Calculated properties

[PBEsol at r²SCAN's lattice] cubic Y₂O₃, Si incorporated on the Y sublattice next to Ca incorporated on the Y sublattice (Si_{Y}–Ca_{Y}), C1-symmetric defect with net charge +1: mean distance from Si to 4 O neighbours (for the defect's Si) = 1.694 Å